Simulation summary

We ran RPBE on a (102) slab of AsCu3Te4 in #121 (remark: on (102), next to As and Te) and found that its E_ads(dissociated O2, adjacent fragments, RPBE) is -0.78 eV.